Calculated properties

With transition-state theory on rev-vdW-DF2//r2SCAN+rVV10, we obtain for RuO4 adsorbed on a full inhibitor layer of butanoic acid (bound by nPrCOOH → C4H7O2* + ½ H2; 5.6 per nm²) on clean TiN(100) (1.78 nm² slab cell, gas phase at 10 Pa) (remark: not checked against measurements; each molecule is taken to wait as the bound ion; its electronic state is in doubt; the adsorbed precursor is ionized, so this holds only at about one per cell; with estimated vibrations) a log10 θ_eq of the intact molecule at 250 °C, neglecting reactions of -2.8.
Calculations on the reaction C6H9* + H2 → hexyne + H* at a full inhibitor layer of 3-hexyne (bound by hexyne → C6H9* + H*; 2.6 per nm²) on clean C54-TiSi₂(001) surface (1.57 nm² slab cell, gas phase at 10 Pa) with transition-state theory on r2SCAN+rVV10 (remark: this method missed its lab check on layers' densities and losses; the slab has a lower form) yield an Arrhenius activation energy of the surface reaction starting from the adsorbed state at 250 °C of 0.64 eV, a log10 of the pre-exponential factor for the reaction from the adsorbed state in s⁻¹ at 250 °C of 12.5, a common logarithm of the forward reaction rate coefficient (per second, from the adsorbed state) at 250 °C of 6.3 and a log10 of the reactive sticking coefficient at 250 °C of -13.7.
Calculations on the reaction O-H* + MoCl5 → O-MoCl4* + HCl at a full inhibitor layer of butanal (bound by butanal + H* → C4H9O*; 3.0 per nm²), less one molecule per cell, on hydroxylated monoclinic ZrO2(-111), with 4.5 bridging OH per nm² (1.33 nm² cell, gas at 10 Pa) with transition-state theory on optB88-vdW//r2SCAN+rVV10 (remark: not checked against measurements; with estimated vibrations) yield a base-10 logarithm of the per-site net rate in s⁻¹ at 250 °C, assuming no competing reactions of 4.1, a base-10 logarithm of the per-site net rate in s⁻¹ at 400 °C, assuming no competing reactions of 4.1 and a base-10 logarithm of the per-site net rate in s⁻¹ at 550 °C, assuming no competing reactions of 4.0.
Calculations on the reaction Mo(cht)(CO)3 → Mo(cht)(CO)2* + CO* (Mo(cht)(CO)3 = tricarbonyl(cycloheptatriene)molybdenum) on bare Co(0001) slab (0.84 nm² slab cell, gas phase at 10 Pa) with transition-state theory on optB88-vdW//r2SCAN+rVV10 (remark: r2SCAN+rVV10 missed its lab check on sticking probabilities) yield an Arrhenius activation energy of the surface reaction starting from the adsorbed state at 250 °C of 0.20 eV, a common logarithm of the forward reaction rate coefficient (per second, from the adsorbed state) at 250 °C of 11.1, a log10(k_rev/s⁻¹) at 250 °C of 2.5 and a log10 of the reactive sticking coefficient at 250 °C of 0.0.
Calculations on (1-ethyl-1,4-cyclohexadiene)(ethylbenzene)ruthenium adsorbed on a full inhibitor layer of pyridine (bound by pyridine → C5H4N* + ½ H2; 4.7 per nm²), less one molecule per cell, on bare Cu(111) slab (slab cell with a surface area of 1.48 nm²) with r2SCAN+rVV10 (remark: not checked against measurements) yield an adsorption energy of the intact molecule, negative when bound of -0.93 eV.
With rev-vdW-DF2//r2SCAN+rVV10, we obtain for the reaction Hf(NMe2)4 → C8H23HfN4* + H* (by C-H scission; Hf(NMe2)4 = tetrakis(dimethylamido)hafnium) at a full inhibitor layer of butanethiol (bound by BuSH → C4H9S* + H*; 2.5 per nm²), less one molecule per cell, on clean TiC(100) (slab cell with a surface area of 1.21 nm²) (remark: not checked against measurements) an E_TS relative to the separated reactants of 0.28 eV, a ΔE‡ shift of the TS level by the inhibitor (inhibited − uninhibited, best site on each) of 1.50 eV and an energy of the adsorbed products relative to the separated reactants of 0.22 eV.
With transition-state theory on rev-vdW-DF2//r2SCAN+rVV10, we obtain for the reaction Hf(MeCp)2Me2 → C14H19Hf* + H* (by C-H scission; Hf(MeCp)2Me2 = dimethylbis(methylcyclopentadienyl)hafnium) at a full inhibitor layer of (dimethylamino)trimethylsilane (bound by SiMe3(NMe2) → SiC5H14N* + ½ H2; 2.0 per nm²), less one molecule per cell, on bare W(110) (1.48 nm² cell, gas at 10 Pa) (remark: not checked against measurements; other bonds change too; with estimated vibrations) a log10(k_rev/s⁻¹) at 250 °C of 6.9 and a log10 of the reactive sticking coefficient at 250 °C of 0.0.
Calculations on the reaction C4H11O3Si* + H2O → Si(nBu)(OH)3 + OH* at a full inhibitor layer of butyltrihydroxysilane (bound by Si(nBu)(OH)3 + OH* → SiC4H11O3* + H2O; 4.2 per nm²) on non-crystalline HfO₂ with 6.7 surface OH groups per square nanometer (slab cell with a surface area of 1.19 nm²) with r2SCAN+rVV10 (remark: one patch of a glass that a learned potential made; the reference surface relaxed to a lower form) yield a zero-point vibrational energy (ZPVE) correction to the transition-state energy vs separated reactants of 0.03 eV.
With HSE06-D3(BJ)//r2SCAN+rVV10, we obtain for the reaction O-H* + Ir(MeCp)(chd) → O-Ir(MeCp)(chd·H)* (Ir(MeCp)(chd) = (1,3-cyclohexadiene)(methylcyclopentadienyl)iridium) on non-crystalline SiO₂ with 4.1 surface OH groups per square nanometer (slab cell with a surface area of 1.45 nm²) (remark: not checked against measurements; one patch of a glass that a learned potential made; the slab has a lower form) an energy of the adsorbed products relative to the separated reactants of -1.00 eV.
Calculations on the reaction MoCl5 → MoCl4* + Cl* at a full inhibitor layer of (dimethylamino)trimethylsilane (bound by SiMe3(NMe2) → SiC3H9* + C2H6N*; 1.1 per nm²), less one molecule per cell, on Ru(0001), with a quarter layer of O in hcp hollows (2×2) (1.76 nm² cell) with optB88-vdW//r2SCAN+rVV10 (remark: not checked against measurements; an unconfirmed saddle; other bonds change too) yield an E_TS relative to the separated reactants of -3.54 eV, an activation energy E_a referenced to the adsorbed state of 0.43 eV and a ΔE‡ shift of the TS level by the inhibitor (inhibited − uninhibited, best site on each) of -0.05 eV.
Calculations on the reaction [O]* + MoF6 → F* + [O]MoF5* at a full inhibitor layer of acetic acid (bound by AcOH → C2H3O* + O* + ½ H2; 3.9 per nm²) on bare Mo(110) (1.54 nm² cell, gas at 10 Pa) with transition-state theory on r2SCAN+rVV10 (remark: not checked against measurements; the adsorbed precursor is ionized, so this holds only at about one per cell; with estimated vibrations) yield a log10 of the forward turnover frequency in s⁻¹ at 400 °C, neglecting the reverse reaction of 4.1.
Calculations on the reaction C6H11O* + H2 → C6H12O + H* at a full inhibitor layer of 3-hexyne (bound by hexyne + H* → C6H11*; 2.7 per nm²) on amorphous WO₃, OH coverage 4.1 nm⁻² (native WOx model) (slab cell with a surface area of 1.46 nm²) with r2SCAN+rVV10 (remark: one patch of a glass that a learned potential made) yield a d(H–W) of the new bond in the product of 1.73 Å.
With r2SCAN+rVV10, we obtain for the reaction O-H* + MoO2Cl2 → O-MoO2Cl* + HCl at a full inhibitor layer of octylphosphonic acid (bound by OctPO3H2 → OctPO3H2*; 4.5 per nm²), less one molecule per cell, on non-crystalline Al₂O₃ with 7.2 surface OH groups per square nanometer (slab cell with a surface area of 1.11 nm²) (remark: not checked against measurements; one patch of a glass that a learned potential made; the reference layer relaxed to a lower form; the slab has a lower form) an E(separated products) − E(separated reactants) of 0.21 eV.
With transition-state theory on HSE06-D3(BJ)//r2SCAN+rVV10, we obtain for the reaction Ru(acac)(CO)2* + H2 → RuH(CO)2* + Hacac on amorphous MoO3 with 4.1 OH per nm² (a model of molybdenum's native oxide), carrying the product of O-H* + Ru(acac)2(CO)2 → O-Ru(acac)(CO)2* + Hacac (1.46 nm² slab cell, gas phase at 10 Pa) (remark: not checked against measurements; a lower path may exist; one patch of a glass that a learned potential made; the precursor's own reaction is doubtful) an Arrhenius activation energy of the surface reaction starting from the adsorbed state at 250 °C of 1.86 eV, a common logarithm of the forward reaction rate coefficient (per second, from the adsorbed state) at 250 °C of -6.1, a log10(k_rev/s⁻¹) at 250 °C of -6.2 and a log10 of the reactive sticking coefficient at 250 °C of -19.0.
Calculations on tetrakis(dimethylamido)hafnium adsorbed on a full inhibitor layer of acetic acid (bound by AcOH + OH* → C2H3O2* + H2O; 5.6 per nm²), less one molecule per cell, on Cu₂O(100) slab with 5.6 bridge-bonded OH per nm² (native Cu oxide model) (slab cell with a surface area of 1.43 nm²) with optB88-vdW//r2SCAN+rVV10 (remark: not checked against measurements) yield an adsorption energy of the intact molecule, negative when bound of -0.79 eV.
With transition-state theory on HSE06-D3(BJ)//r2SCAN+rVV10 (no better than guessing on published processes), we obtain for the initial uptake of MoOCl4 with no inhibitor on (2×1)-reconstructed Ge(100) with each dimer atom capped by a single H compared with amorphous SiO₂ bearing 4.1 OH/nm² (precursor pressure at the surface 10 Pa) (remark: r2SCAN+rVV10 missed its lab check on sticking probabilities; first steps on ideal surfaces, not a film's selectivity; one patch of a glass that a learned potential made; the slab has a lower form; this approach missed its lab check on selectivity; uptake on H-terminated Ge may be too low) a log10 uptake selectivity (rate on H-terminated Ge over rate on SiO₂) at 400 °C of -0.4 and a log10 uptake selectivity (rate on H-terminated Ge over rate on SiO₂) at 550 °C of -0.1.